Formula	Case	Functional	Remark	Bader charge of Zr (ground state) [e]	Bader charge of Zr (with the core hole, counting its charge) [e]
hydroxylated monoclinic ZrO₂(1̄11) surface (4.5 bridging OH/nm²)	surface Zr atom (bonded to 8 O; 1.9 Å below the adsorbate-free surface's top heavy atom) beside intact adsorbed Si(OEt)4, coverage = 0.75/nm2	r²SCAN on r²SCAN+rVV10 geometries	a bond of the surface opens	2.67	2.71